Simulation summary

[HSE06] monoclinic Ga₂O₃, Be at the Ga position, on the 4i site with 4 O neighbours at a mean 1.85 Å (remark: this charge state isn't settled): distance between Be and its nearest neighbor O in the +3 charge state = 1.59 Å, Be displacement from the ideal lattice site, charge state +3 = 1.68 Å